Formula  Symmetry  Case  Theory  Remark  Specific surface energy [J m-2]
MgCdZn2Te4 (11-20)  No. 156  8.8 Å film  DFT (PBEsol)  -  0.3
LaCo2SiP (100)  No. 107  7.9 Å film  DFT (PBEsol)  -  1.5
LaCoNiP2 (100)  No. 119  3.8 Å film  BEEF-vdW  doubtful: it includes the strain energy of another functional's geometry  1.2
MnFe2F8 (101)  No. 121  4.3 Å film  hybrid DFT (HSE06)  not the ground state  0.4
Mn2ZnC (11-20)  No. 166  7.0 Å film  PET-OMat-S (machine-learned potential)  -  2.0
MgTi5N6  C2/m  (010) surface, 4.5 Å film  hybrid DFT (HSE06)  doubtful: it includes the strain energy of another functional's geometry  3.6
Ta2Nb9 (001)  No. 12  6.2 Å film  HSEsol  doubtful: it includes the strain energy of another functional's geometry  2.9
Mn2Fe (001)  No. 12  11.2 Å film  DFT (PBEsol)  -  3.6
Ir2Ni3 (10-11)  No. 166  6.8 Å film  DFT (PBEsol)  -  2.8
YB6 (110)  No. 221  5.8 Å film  hybrid DFT (HSE06)  doubtful: it includes the strain energy of another functional's geometry  3.0
LaYAgZn (110)  No. 216  10.3 Å film  DFT-LDA  doubtful: it includes the strain energy of another functional's geometry  1.0
SrFeB (100)  No. 129  5.5 Å film  PET-OMat-S (machine-learned potential)  -  1.2
ScNiSn (110)  No. 216  6.5 Å film  PET-OMat-S (machine-learned potential)  -  1.2
Mo4AlS8 (001)  No. 119  14.5 Å film  DFT (r2SCAN)  -  0.5
Ti3Co2Al (110)  No. 123  8.0 Å film  EAM (force field)  -  1.5
Mg2RhSi (11-20)  No. 194  10.4 Å film  rev-vdW-DF2  doubtful: it includes the strain energy of another functional's geometry  1.4
Sr3Al2Ge2 (010)  No. 71  12.0 Å film  DFT (r2SCAN)  -  0.9
CdHg2STe2  Imm2  (100) surface, 11.2 Å film  rSCAN  doubtful: it includes the strain energy of another functional's geometry  0.2
Ti5RuFe4 (110)  No. 123  4.2 Å film  hybrid DFT (HSE06)  doubtful: it includes the strain energy of another functional's geometry  3.1
MgPb2S3 (100)  No. 71  7.9 Å film  hybrid DFT (HSE06)  -  0.4
GeTe (001)  No. 83  9.9 Å film  DFT (r2SCAN)  -  0.3
HgSnS (010)  No. 11  6.0 Å film  DFT (PBEsol)  -  0.3
BaCaCdPAs (100)  No. 36  4.4 Å film  DFT (PBEsol)  -  0.8
In6Sn (10-10)  No. 148  8.1 Å film  DFT (r2SCAN)  doubtful: it includes the strain energy of another functional's geometry  0.3